DFT-r2SCAN gives monoclinic strontium lead oxide (SrPbO3) [C2/m] a hole effective mass (harmonic mean over directions) of 1.779 m0 and a frequency of the highest optical mode at Γ in the computed cell of 601.1 cm⁻¹. r²SCAN+D3(BJ) gives rhombohedral ordered Hg0.4Zn0.6Se0.8Te0.2 [R3m] (remark: doubtful: the gap is so narrow that the bands may be inverted) a hole effective mass (harmonic mean over directions) of 0.104 m0. DFT-PBEsol gives tetragonal cesium gallium fluoride (CsGaF4) [P4/mmm] a hole effective mass (harmonic mean over directions) of 2.201 m0, a modulus of rigidity (Hill average) of 28.70 GPa, a modulus of elasticity (Hill average) of 73.65 GPa, a c11 of 166.5 GPa and a c12 of 22.51 GPa. DFT-r2SCAN gives orthorhombic Mg3SeO2 [Cmc2_1] a hole effective mass (harmonic mean over directions) of 1.834 m0 and a frequency of the highest optical mode at Γ in the computed cell of 554.2 cm⁻¹.